DFT results

[mBEEF] HfPd2 (I4/mmm): electronic density of states near the Fermi level (within about 0.2 eV) = 0.568 states/eV per atom, mean Fermi velocity ⟨vF⟩ = 4.665 10⁵ m/s
[LDA] Sc4BiSe3 (Pmmm), +1.2% uniaxial strain along [010]: electronic density of states near the Fermi level (within about 0.2 eV) = 0.588 states/eV per atom